* 1L AlInTe3 (α-In2Se3 prototype, bottom→top Te-Al-Te-In-Te), homogeneous switching, fixed lattice constants, start: fourfold cation beneath, sixfold above, s = all-atom path length, polar state with fourfold cation beneath: r2SCAN+rVV10 (remark: not checked against measurements) energy relative to the start at s = 2.99 Å 154.8 meV per 5-atom cell, energy relative to the start at s = 3.5 Å 156.6 meV per 5-atom cell, energy relative to the start at s = 3.89 Å 158.1 meV per 5-atom cell, energy relative to the start at s = 4.42 Å 166.0 meV per 5-atom cell, energy relative to the start at s = 4.65 Å 146.1 meV per 5-atom cell, energy relative to the start at s = 4.9 Å 90.4 meV per 5-atom cell